We ran rev-vdW-DF2 on MoOCl3(ads) → MoCl3(ads) + O(ads) on hexagonal MoSi2(10-11) (Si termination) (remark: the surface itself rearranges) and found that its transition-state Mo–O bond length for the bond being broken is 2.72 angstrom, its magnitude of the imaginary vibrational wavenumber at the saddle point, slab kept rigid is 82 cm-1, its net Bader charge of the adsorbate at the transition state is -2.46 e and its ZPVE correction to the forward barrier height is -0.01 eV.

We ran rev-vdW-DF2 on the reaction MoOBr2* → MoBr2* + O* on Mo(111) and found that its transition-state Mo–O bond length for the bond being broken is 2.88 angstrom, its magnitude of the imaginary vibrational wavenumber at the saddle point, slab kept rigid is 109 cm-1, its net Bader charge of the adsorbate at the transition state is -1.75 e and its ZPVE correction to the forward barrier height is -0.03 eV.

We ran rev-vdW-DF2 on MoO2Br(ad) → MoOBr(ad) + O(ad) on β-Mo2N(001) (Mo/N-terminated) and found that its transition-state Mo–O bond length for the bond being broken is 3.41 angstrom, its magnitude of the imaginary vibrational wavenumber at the saddle point, slab kept rigid is 98 cm-1, its net Bader charge of the adsorbate at the transition state is -1.50 e and its ZPVE correction to the forward barrier height is -0.03 eV.